DFT results

crystal; symmetry; case; theory; calculated direct band gap [eV]
trigonal Cd₂HgS₂Se; #156; +1.6% biaxial (0001) strain at constant perpendicular cell length; HSE06@PBE; 0.903